Within GGA-PBEsol, KTiZr2O6 (space group P4/mmm) is found to have a formation energy of -2.6 eV per atom.

Within GGA-PBE, Ga2AlAs3 (space group I-4m2) (+1% uniaxial strain along [110]) (remark: doubtful) is found to have a static dielectric constant of 16.

the potassium nickel tin oxide K2Ni2Sn2O7 (space group P-31m, No. 162) was studied in PBE+U, where its lattice constant a equals 5.445 Å and its lattice constant c equals 7.096 Å.

the molybdenum palladium germanide MoPdGe (space group P4/nmm, No. 129) was studied in PET-OMAD-S (machine-learned potential), where its volume equals 15 Å³ per atom.